DFT results

Br5 Cs3 Sr1 (C2/c) by HSE06 => calculated E<sub>g</sub>^dir 5.46 eV
Br1 H3 Ni2 O3 (P2<sub>1</sub>/m) by PBE => calculated band gap 0.64 eV